Simulation summary

crystal  symmetry  system  theory  result
PrSCl  P4/nmm  +2.4% shear, axes [110] and [001]  HSE  maximum local spin moment 1.906 μB
MgVO3  Cmcm  -1% biaxial strain in the (010) plane  HSE  maximum local spin moment 0.716 μB; median ħω of optical transitions 9.915 eV
RaMoF6  R-3m  +2% biaxial strain in the (11-20) plane  HSE  maximum local spin moment 1.727 μB
MnS₆F₂  C2/m  -3.6% equibiaxial strain in (010), other strain components zero  r2SCAN+rVV10  maximum local spin moment 4.521 μB; elastic strain energy 19.16 meV per atom; avg. in-plane stress (+ = tension) -4.805 GPa